- clean AlSb (110) facet, neutral Sn atom on Al's site, 1.61 nm² simulation cell: r2SCAN+rVV10 ⟨d(Sn–host)⟩ for the bonds of Sn in the top atomic layer 2.84 angstrom, ⟨d(Sn–host)⟩ for Sn in atomic layer 2 2.83 angstrom, average bond distance ⟨r⟩ to the surrounding host atoms for Sn in the third atomic plane 2.82 angstrom, mean Sn-host bond length, fourth atomic layer 2.81 angstrom, average bond length between a Sn atom in the sixth atomic layer and its host neighbors 2.85 angstrom